Cs2RbMg12As9 [Cmmm] / DFT-HSE06 / mixing energy relative to CsMg$_{4}$As$_{3}$ and RbMg$_{4}$As$_{3}$ in the P4/mmm structure 0.622 meV/atom